DFT results

| Crystal | Space group | Theory | Remark | Formation energy referenced to the Fm3̄m phases of YN and TiN [meV per atom] |
|---|---|---|---|---|
| TiYN₂ | No. 123 | PET-OMAD-S (machine-learned potential) | doubtful: the cell and its end members may not have kept one structure | 256.3 |